DFT results

formula, space group, system, theory, remark, result
Lu2ScAlO6, I4/m, at 8 GPa, PBE, doubtful, directionally averaged hole effective mass (harmonic mean) 1.082 m_e
ordered Sn0.5Ge0.5Te2, P-3m1, -, r2SCAN+rVV10, doubtful: it includes the strain energy of another functional's geometry, ΔE_f -0.03 eV atom⁻¹